Simulation summary

Ag3CuAl2 (space group P4mm), (110)-oriented surface, 6.4-Å-thick slab by r2SCAN → vacuum work function 4.34 eV
Ag2CdGeS4 (space group I-42m), neutral S vacancy (V(S)), supercell size: 32 atoms by HSE06 → theoretical maximum gap around the Fermi energy 1.830 eV, theoretical highest occupied to lowest unoccupied eigenvalue gap 1.830 eV; vs lab value: undoped Ag2CdGeS4 (orthorhombic, Pna2_1, Pna21): band gap = 2.32 eV
Hf3Zr3FeBi2 (space group P31m) by r2SCAN (remark: doubtful: the cell's symmetry or starting geometry may have kept it from a lower structure) → density of states within about 0.4 eV of the Fermi energy 0.853 states/eV per atom
Pt8Au (space group Immm) by PBEsol → density of states within about 0.4 eV of the Fermi energy 1.413 states/eV per atom
Zr3Pd2Al (space group P4/mmm) by optB88-vdW (remark: doubtful: it includes the strain energy of another functional's geometry) → formation enthalpy -0.56 eV/atom
Sn2GeSi (space group I-42d), neutral antisite Ge on the Sn sublattice (Ge(Sn)), supercell size: 32 atoms by HISS+SOC → theoretical maximum gap around the Fermi energy 0.736 eV, theoretical highest occupied to lowest unoccupied eigenvalue gap 0.736 eV
YCuW2O8 (space group P-1) by HSE06 → median photon energy of the optical transitions 7.538 eV
InGa5As5Sb (space group Pm), neutral Ga vacancy (V(Ga)) (site 2 of 5), supercell size: 24 atoms by PBEsol+D3 → theoretical highest occupied to lowest unoccupied eigenvalue gap 0.000 eV
Mg2Cd2S3Se (space group Cmmm), neutral H interstitial, 32-atom cell by HSE06 → theoretical maximum gap around the Fermi energy 0.841 eV, theoretical highest occupied to lowest unoccupied eigenvalue gap 0.000 eV
Zr2CuZn6, slab model of the (0001) surface, ca. 11 Å thick, in the ordered crystal's own setting, outermost Zn sites occupied by Hg by N12 → density of states within about 0.2 eV of the Fermi energy 0.723 states/eV per atom
La2Pt5Zn5 (space group Pmmm), neutral Zn vacancy (V(Zn)) (next to 4 Pt and 4 Zn), 24-site supercell, all Δμ = 0 relative to the elemental phases by HSE06 (remark: doubtful: it includes the strain energy of another functional's geometry) → E_f 1.47 eV
BaMg2Ag2Ga2 (space group R-3m), (11-20) surface, 11.3 Å film by HSE06 → theoretical E_g 0.00 eV
W4MoS6Te4, Cl-on-S substitution (Cl(S)) (site 2 of 6) in a sheet, substituted fraction x = 1/18 by r2SCAN → ΔE_sub 1.19 eV
TiV2 (space group I4/mmm) by HSE06 → theoretical E_g 0.00 eV
K3H2F (space group I4/mmm), Cl substituting for F, 1 in 9 by B1WC → theoretical maximum gap around the Fermi energy 5.045 eV, theoretical highest occupied to lowest unoccupied eigenvalue gap 5.045 eV
TaCrN (space group P31m), (10-10)-oriented surface, 4.4-Å-thick slab by HSE06 → magnetization M 0.88 Bohr magnetons per atom